Calculated properties

| crystal | case | method | remark | 0 K thermochemical limit for the reaction [eV] |
|---|---|---|---|---|
| gas-phase dissociative electron attachment e⁻ + InMe2(hfac) → InMe2⁻ + hfac | hfac: hexafluoroacetylacetonato | PBE0-D3(BJ)//ωB97X-D3(BJ) | not checked against measurements | 3.18 |
| gas-phase dissociative ionization e⁻ + Sn(NEtMe)3 → Sn(NEtMe)2⁺ + NEtMe + 2 e⁻ | - | r2SCAN-D4//ωB97X-D3(BJ) | not checked against measurements | 7.55 |
| gas-phase dissociative ionization e⁻ + Mg(NEtMe)(OH) → Mg(NEtMe) + OH⁺ + 2 e⁻ | - | B2GP-PLYP-D3(BJ)//ωB97X-D3(BJ) | not checked against measurements | 17.60 |
| the gas-phase dissociative ionization e⁻ + AlH2(nBu) → AlH2⁺ + nBu + 2 e⁻ | - | B2GP-PLYP-D3(BJ)//ωB97X-D3(BJ) | not checked against measurements | 10.31 |
| gas-phase reaction e + Ir(PH3) → PH3⁺ + Ir + 2e | - | PBE0-D3(BJ)//ωB97X-D3(BJ) | not checked against measurements; includes a large, rough spin-orbit shift | 11.82 |
| gas-phase DEA channel Ta(NH2)2 + e⁻ → Ta(NH2)⁻ + NH2 | - | PBE0-D3(BJ)//ωB97X-D3(BJ) | not checked against measurements | 4.04 |
| gas-phase dissociative electron attachment e⁻ + BH(NMe2) → BH⁻ + NMe2 | - | ωB97M-V//ωB97X-D3(BJ) | not checked against measurements | 4.44 |
| dissociative electron attachment to gas-phase IrOCl2 yielding O⁻ and IrCl2 | - | CCSD(T)//ωB97X-D3(BJ) | not checked against measurements; some of this molecule's thresholds have a large triples correction | 2.91 |